Simulation summary

We ran r2SCAN on potassium replacing gallium in β-gallia (on the Ga site with 4 O neighbours at a mean 1.84 Å, net spin 4 μB at charge +2 and 3 μB at charge +1, in a metastable form at charge +1) (remark: the same atoms are lower as another defect; the spin is unsure; one charge would lose its carrier to a band; the host also self-traps holes; from an extrapolated curve; such barriers missed their lab check, and real ones can be far lower) and found that its classical hole-capture energy barrier from the crossing of the configuration-coordinate curves, initial charge +1 is 0.40 eV and its Marcus-theory energy barrier to hole capture, initial charge +1 is 0.40 eV.

When the complex formed by tungsten replacing hafnium and a hydrogen interstitial in monoclinic hafnium dioxide (space group P21/c) (net spin 2 μB at charge +1 and 1 μB at charge 0, in a metastable form at charge +1) is calculated with DD-r2SCAN (remark: the carrier changes its orbital on the way; one vibration describes it poorly; the host also self-traps holes; such barriers missed their lab check, and real ones can be far lower), the classical hole-capture energy barrier from the crossing of the configuration-coordinate curves, initial charge 0 is 0.34 eV and the Marcus-theory energy barrier to hole capture, initial charge 0 is 0.13 eV.